DFT results

When Pb2HfO4 in Pbam is calculated with HSE06, the computed least direct gap is 3.13 eV.